{"compound": "zinc-blende GaAs", "space_group": "F-43m", "system": "Ga on As's site, charge +1, spin 3/2, about Td symmetry, nucleus: As with 4 Ga at 2.44 to 2.47 Å, 4.03 Å from the atom with the most spin, mean of 12 alike", "method": "PBEsol on HSE06 geometries", "remark": "the ground state is unsure; the isotropic part lacks core polarization; in a test radical the isotropic part was over 25% off the all-electron value", "⁷⁵As isotropic hyperfine coupling constant a_iso [MHz]": 9.69, "⁷⁵As anisotropic HFCC (A∥ − A_iso)/2 [MHz]": 6.26}
{"compound": "alpha-quartz SiO2", "space_group": "P3221", "system": "As on Si's site next to F on O's site, charge -1, spin 1/2, about C1 symmetry, nucleus: As with 3 O at 1.83 to 2.04 Å, part of the defect and with the most spin", "method": "PBEsol on HSE06 geometries", "remark": "this charge is never the stable one; the isotropic part lacks core polarization; in a test radical the isotropic part was over 25% off the all-electron value", "⁷⁵As isotropic hyperfine coupling constant a_iso [MHz]": 128, "⁷⁵As anisotropic HFCC (A∥ − A_iso)/2 [MHz]": 270}